DFT results

Task: estimate the r²SCAN+U result for MnAl2TiO6 [R3, rhombohedral].
Answer: quadrupole coupling size (Ti) 22.0 MHz and highest NQR line (Ti) 4.72 MHz

Task: estimate the r2SCAN result for Nb4VSi3 [I4/mcm, tetragonal].
Answer: quadrupole coupling size (V) 5.39 MHz and highest NQR line (V) 1.16 MHz

Q: What does r2SCAN give for MgRh6Ge3P [P-6m2, hexagonal]?
A: The quadrupole coupling size (Ge) is 44.1 MHz, the highest NQR line (Ge) is 7.02 MHz, the field gradient Vzz (P) is 0.85 ×10²¹ V/m² and the field gradient's asymmetry (P) is 0.00.

Task: estimate the r²SCAN+U result for CuMgZnF6 [P4_2nm, tetragonal].
Answer: quadrupole coupling size (Mg) 5.84 MHz, highest NQR line (Mg) 1.61 MHz, field gradient Vzz (Zn) -3.58 ×10²¹ V/m², field gradient's asymmetry (Zn) 0.81, quadrupole coupling size (Zn) 10.6 MHz and highest NQR line (Zn) 2.88 MHz

Task: estimate the r²SCAN+rVV10 result for KAuCl2 [R-3m, rhombohedral].
Answer: quadrupole coupling size (Cl) 35.9 MHz and highest NQR line (Cl) 17.9 MHz

Q: What does r2SCAN give for LaCuIn2 [I4/mmm, tetragonal]?
A: The quadrupole coupling size (Cu) is 2.89 MHz and the highest NQR line (Cu) is 1.44 MHz.

Q: What does r²SCAN+U give for NaCo2(SeO4)2(OH)·H2O [Cm, monoclinic]?
A: The quadrupole coupling size (Co) is 96.7 MHz and the highest NQR line (Co) is 19.0 MHz.

Task: estimate the r2SCAN result for Na3Bi(AsO4)(BO3) [P2_1/m, monoclinic].
Answer: quadrupole coupling size (B) 3.00 MHz, highest NQR line (B) 1.54 MHz, field gradient Vzz (As) -3.90 ×10²¹ V/m², field gradient's asymmetry (As) 0.45, quadrupole coupling size (As) 29.3 MHz and highest NQR line (As) 15.1 MHz

Q: What does r2SCAN give for SrCaGa [C2/m, monoclinic]?
A: The quadrupole coupling size (Ca) is 1.23 MHz, the highest NQR line (Ca) is 0.264 MHz, the field gradient Vzz (Ga) is -1.72 ×10²¹ V/m², the field gradient's asymmetry (Ga) is 0.98, the quadrupole coupling size (Ga) is 7.09 MHz and the highest NQR line (Ga) is 4.07 MHz.

Q: What does r2SCAN give for Sr3Ga3Ge2NbO14 [P321]?
A: The quadrupole coupling size (Ga) is 24.0 MHz, the highest NQR line (Ga) is 12.0 MHz, the field gradient Vzz (Ge) is -6.84 ×10²¹ V/m², the field gradient's asymmetry (Ge) is 0.00, the quadrupole coupling size (Ge) is 32.4 MHz and the highest NQR line (Ge) is 5.40 MHz.

Q: What does r²SCAN+U give for KMgNpCl6 [P-31c]?
A: The quadrupole coupling size (Mg) is 0.138 MHz, the highest NQR line (Mg) is 0.041 MHz, the field gradient Vzz (Cl) is -4.18 ×10²¹ V/m², the field gradient's asymmetry (Cl) is 0.46, the quadrupole coupling size (Cl) is 8.26 MHz and the highest NQR line (Cl) is 4.27 MHz.

Q: What does r2SCAN give for VIr2Zn2 [Cmmm, orthorhombic]?
A: The quadrupole coupling size (Zn) is 3.75 MHz and the highest NQR line (Zn) is 1.06 MHz.